1. BaCoOS (space group #63): DFT-r2SCAN net magnetic moment 0.00 μB per atom
2. Co₂AuBe₂ (space group #139): DFT-r2SCAN volume 10.9 Å³ per atom
3. Fe₄O₅ (space group #12): r²SCAN+U density 5.17 g/cm³, energy above competing phases 47 meV/atom
4. CaSc₂ThO₆ (space group #11): DFT-r2SCAN formation energy -3.79 eV per atom
5. NiAs-type LaI: the RPA on formation and cohesion (on PBEsol's orbitals) formation energy by the RPA -1.20 eV per atom
6. BeTe (space group #223): DFT-r2SCAN formation energy -0.26 eV per atom
7. AgAlTe2 (space group I-42d): r²SCAN+rVV10 net magnetic moment 0.00 μB per atom
8. KCd₄Tl (space group #65): DFT-r2SCAN formation energy -0.07 eV per atom